Calculated properties

Ag13In3 [Amm2] by HISS => calculated band gap 0.0 eV
Pb3HgS2Se2 [R3m] by HSE06 => calculated smallest direct gap 1.624 eV